Calculated properties

We ran LDA on r²SCAN+rVV10 geometries on a shorted MFM stack of RuAl(110)/o-Hf0.5Zr0.5O2(001) (Pca21)/RuAl(110) (film thickness 6 cation planes, chemically ordered alloy, CsCl-structured RuAl strained in-plane to match the film, atomically sharp interfaces, single-domain state, P measured from cubic fluorite) (remark: the same calculation in HSE06 missed its lab check; the film is so thin that its interfaces distort its middle) and found that its E_C − E_F at the interface that the polarisation points away from is 1.32 eV, its electron barrier Φ_e at the interface with positive bound polarization charge is 1.23 eV, its hole barrier Φ_h at the interface with negative bound polarization charge is 2.66 eV and its hole SBH at the interface on the head side of the polarization vector is 2.76 eV.
We ran PBEsol with a finer k-mesh on r²SCAN+rVV10 geometries on a shorted capacitor of tetragonal (P4mm) BaTiO3 (001) between NiO2-ended LaNiO3(001) electrodes (17 cation planes thick, ending in BaO, cubic perovskite LaNiO3 strained to fit the film, abrupt single-domain model) (remark: the same calculation in HSE06 missed its lab check; sensitive to spin; a band edge is near the Fermi level in r2SCAN+rVV10, so carriers may spill into the film) and found that its E_C − E_F at the interface that the polarisation points away from is 1.68 eV, its electron barrier Φ_e at the interface with positive bound polarization charge is 1.11 eV, its hole barrier Φ_h at the interface with negative bound polarization charge is 0.13 eV and its hole SBH at the interface on the head side of the polarization vector is 0.69 eV.
When a (001)-oriented SrRuO3/P4mm-PbTiO3/SrRuO3 heterostructure with SrO-terminated electrodes under short-circuit boundary conditions (17 cation planes thick, ending in TiO2, cubic perovskite SrRuO3 strained to fit the film, abrupt single-domain model, with Sn in place of all the outermost cations at its top interface, polarized away from the top interface) is calculated with LDA on r²SCAN+rVV10 geometries (remark: the same calculation in HSE06 missed its lab check; sensitive to spin; carriers spilled into the film in r2SCAN+rVV10, so barriers and fields reflect a pinned band edge, not the interface), the E_C − E_F at the interface that the polarisation points away from is 0.92 eV, the electron barrier Φ_e at the interface with positive bound polarization charge is -0.26 eV, the hole barrier Φ_h at the interface with negative bound polarization charge is 0.63 eV and the hole SBH at the interface on the head side of the polarization vector is 1.81 eV.
When a shorted capacitor of polar (Pca21) Hf0.5Zr0.5O2 (001) between Ir(111) electrodes (8 cation planes thick, ordered alloy, fcc Ir strained to fit the film, abrupt single-domain model, polarization counted from cubic fluorite) is calculated with PBEsol on r²SCAN+rVV10 geometries (remark: the same calculation in HSE06 missed its lab check; the electrode is strained by up to 6.7%), the E_C − E_F at the interface that the polarisation points away from is 2.50 eV, the electron barrier Φ_e at the interface with positive bound polarization charge is 2.60 eV, the hole barrier Φ_h at the interface with negative bound polarization charge is 1.57 eV and the hole SBH at the interface on the head side of the polarization vector is 1.47 eV.
When a metal–ferroelectric–metal stack (P4mm BaTiO3 (001) film, RuAl (001) electrodes with Ru termination, short-circuited) (TiO2-terminated film of 17 cation planes, RuAl electrodes (CsCl structure) coherently strained to the film, sharp interfaces, monodomain) is calculated with TASK on r²SCAN+rVV10 geometries (remark: the same calculation in HSE06 missed its lab check; the electrode is strained by up to 5.9%; carriers spilled into the film in r2SCAN+rVV10, so barriers and fields reflect a pinned band edge, not the interface), the E_C − E_F at the interface that the polarisation points away from is 0.75 eV, the electron barrier Φ_e at the interface with positive bound polarization charge is -0.01 eV, the hole barrier Φ_h at the interface with negative bound polarization charge is 1.86 eV and the hole SBH at the interface on the head side of the polarization vector is 2.62 eV.
When a shorted capacitor of wurtzite Al0.67Sc0.33N (0001) between Pt(110) electrodes (8 cation planes thick, ordered alloy with zigzag chains of the rarer cation, fcc Pt strained to fit the film, abrupt single-domain model) is calculated with r²SCAN+rVV10 (remark: the same calculation in HSE06 missed its lab check; the electrode is strained by up to 6.5%), the E_C − E_F at the interface that the polarisation points away from is 1.97 eV, the electron barrier Φ_e at the interface with positive bound polarization charge is 1.81 eV, the hole barrier Φ_h at the interface with negative bound polarization charge is 1.24 eV and the hole SBH at the interface on the head side of the polarization vector is 1.40 eV.
We ran PBEsol on r²SCAN+rVV10 geometries on a shorted capacitor of polar (Pca21) Hf0.5Zr0.5O2 (001) between W(110) electrodes (8 cation planes thick, ordered alloy, bcc W strained to fit the film, abrupt single-domain model, polarization counted from cubic fluorite, with 1/2 O removed and 1/2 F added for each outermost cation at its top interface, polarized away from the top interface) (remark: the same calculation in HSE06 missed its lab check) and found that its E_C − E_F at the interface that the polarisation points away from is 1.14 eV, its electron barrier Φ_e at the interface with positive bound polarization charge is 1.60 eV, its hole barrier Φ_h at the interface with negative bound polarization charge is 2.91 eV and its hole SBH at the interface on the head side of the polarization vector is 2.45 eV.
We ran PBEsol on r²SCAN+rVV10 geometries on the NbN(110)/w-AlN(0001)/NbN(110) heterostructure under short-circuit boundary conditions (8 cation layers thick, rock-salt NbN strained to match the film, abrupt interfaces, single domain) (remark: the same calculation in HSE06 missed its lab check) and found that its E_C − E_F at the interface that the polarisation points away from is 2.53 eV, its electron barrier Φ_e at the interface with positive bound polarization charge is 1.88 eV, its hole barrier Φ_h at the interface with negative bound polarization charge is 1.67 eV and its hole SBH at the interface on the head side of the polarization vector is 2.32 eV.
We ran HSE06 band edges on the r²SCAN+rVV10 line-up on a (001)-oriented SrRuO3/P4mm-BaTiO3/SrRuO3 heterostructure with SrO-terminated electrodes under short-circuit boundary conditions (17 cation planes thick, ending in TiO2, cubic perovskite SrRuO3 strained to fit the film, abrupt single-domain model, with Al in place of all the outermost cations at its top interface, polarized toward the top interface) (remark: this method missed its lab check; sensitive to spin) and found that its E_C − E_F at the interface that the polarisation points away from is 1.69 eV, its electron barrier Φ_e at the interface with positive bound polarization charge is 1.73 eV, its hole barrier Φ_h at the interface with negative bound polarization charge is 1.64 eV and its hole SBH at the interface on the head side of the polarization vector is 1.60 eV.
When a wurtzite ZnO(0001) film sandwiched between N-terminated TaN(111) electrodes under short-circuit conditions (8 cation layers thick, rock-salt TaN strained to match the film, abrupt interfaces, single domain) is calculated with PBEsol with a finer k-mesh on r²SCAN+rVV10 geometries (remark: the same calculation in HSE06 missed its lab check; an electrode reconstructed; sensitive to the k-mesh; carriers spilled into the film in r2SCAN+rVV10, so barriers and fields reflect a pinned band edge, not the interface), the E_C − E_F at the interface that the polarisation points away from is -0.83 eV, the electron barrier Φ_e at the interface with positive bound polarization charge is -0.24 eV, the hole barrier Φ_h at the interface with negative bound polarization charge is 1.54 eV and the hole SBH at the interface on the head side of the polarization vector is 0.95 eV.
We ran r²SCAN+rVV10 on a shorted capacitor of polar (Pca21) Hf0.5Zr0.5O2 (111) between Ru(0001) electrodes (6 cation planes thick, ordered alloy, hcp Ru strained to fit the film, abrupt single-domain model, polarization counted from cubic fluorite, with 1/4 O added for each outermost cation at its top interface, polarized away from the top interface) (remark: the same calculation in HSE06 missed its lab check) and found that its E_C − E_F at the interface that the polarisation points away from is 1.90 eV, its electron barrier Φ_e at the interface with positive bound polarization charge is 2.05 eV, its hole barrier Φ_h at the interface with negative bound polarization charge is 2.68 eV and its hole SBH at the interface on the head side of the polarization vector is 2.53 eV.
We ran HSE06 band edges on the r²SCAN+rVV10 line-up on a shorted MFM stack of TiN(110)/o-Hf0.5Zr0.5O2(001) (Pca21)/TiN(110) (8 cation layers, ordered alloy, rock-salt TiN strained to match the film, abrupt interfaces, single domain, polarization referenced to cubic fluorite) (remark: this method missed its lab check) and found that its E_C − E_F at the interface that the polarisation points away from is 2.26 eV, its electron barrier Φ_e at the interface with positive bound polarization charge is 1.13 eV, its hole barrier Φ_h at the interface with negative bound polarization charge is 3.47 eV and its hole SBH at the interface on the head side of the polarization vector is 4.60 eV.
We ran RPBE on r²SCAN+rVV10 geometries on a wurtzite GaN(0001) capacitor with B-terminated TiB2(0001) electrodes under short-circuit boundary conditions (single-domain film of 8 cation layers, abrupt interfaces, AlB2-type TiB2 coherently strained to the film) (remark: the same calculation in HSE06 missed its lab check; the electrode is strained by up to 5.2%; carriers spilled into the film in r2SCAN+rVV10, so barriers and fields reflect a pinned band edge, not the interface; in GaN, electron barriers came out too high and hole barriers too low) and found that its E_C − E_F at the interface that the polarisation points away from is -0.18 eV, its electron barrier Φ_e at the interface with positive bound polarization charge is 1.18 eV, its hole barrier Φ_h at the interface with negative bound polarization charge is 2.16 eV and its hole SBH at the interface on the head side of the polarization vector is 0.80 eV.
When a shorted PbTiO3-based FeCAP (P4mm phase, (001) orientation) with Al(001) electrodes (17 cation planes thick, ending in TiO2, fcc Al strained to fit the film, abrupt single-domain model) is calculated with r²SCAN+rVV10 (remark: the same calculation in HSE06 missed its lab check; sensitive to the k-mesh; carriers spilled into the film in r2SCAN+rVV10, so barriers and fields reflect a pinned band edge, not the interface), the E_C − E_F at the interface that the polarisation points away from is -0.08 eV, the electron barrier Φ_e at the interface with positive bound polarization charge is -0.23 eV, the hole barrier Φ_h at the interface with negative bound polarization charge is 2.06 eV and the hole SBH at the interface on the head side of the polarization vector is 2.21 eV.
When a short-circuited TaN(111)/ZrO2(001)/TaN(111) capacitor with a polar Pca2_1 film and Ta-terminated electrodes (d = 8 cation planes, B1-phase TaN strained to be commensurate with the film, one domain, abrupt junctions, P referred to the cubic fluorite parent phase) is calculated with r²SCAN+rVV10 (remark: the same calculation in HSE06 missed its lab check; an electrode reconstructed), the E_C − E_F at the interface that the polarisation points away from is 0.89 eV, the electron barrier Φ_e at the interface with positive bound polarization charge is 1.47 eV, the hole barrier Φ_h at the interface with negative bound polarization charge is 3.53 eV and the hole SBH at the interface on the head side of the polarization vector is 2.96 eV.
When a metal–ferroelectric–metal stack (P4mm BaTiO3 (001) film, NiAl (001) electrodes with Ni termination, short-circuited) (BaO-terminated film of 17 cation planes, NiAl electrodes (CsCl structure) coherently strained to the film, sharp interfaces, monodomain) is calculated with RPBE on r²SCAN+rVV10 geometries (remark: the same calculation in HSE06 missed its lab check), the E_C − E_F at the interface that the polarisation points away from is 0.59 eV, the electron barrier Φ_e at the interface with positive bound polarization charge is 0.38 eV, the hole barrier Φ_h at the interface with negative bound polarization charge is 1.31 eV and the hole SBH at the interface on the head side of the polarization vector is 1.52 eV.